* free-standing HfO2 slab (parent phase: monoclinic P21/c, orientation: (-111), cation layers: 3), pristine surface: HSE06 on r2SCAN+rVV10 geometries (remark: not checked against measurements; the k-mesh can miss a band edge) ionisation energy (mean of both faces) 7.54 eV, electron affinity (mean of both faces) 1.99 eV, computed band gap (counting any surface states) 5.55 eV